First-principles data

When Ag2CuInS4 (I-42m) (-0.8% biaxial strain in the (001) plane) is calculated with r2SCAN, the cell parameter a is 5.417 Å, the unit-cell parameter c is 11.89 Å, the density ρ is 4.972 g/cc, the mean nearest-neighbour distance is 2.342 Å, the shortest Ag nearest-neighbour distance is 2.488 Å and the maximum distance from Ag to its first-shell neighbors is 2.488 Å.